Computed values

With GGA-PBEsol, we obtain for Ir7 Pd2 (P-31m) a frequency of the lowest Γ-point optical mode (negative values denote imaginary frequencies) of 84.58 cm^-1.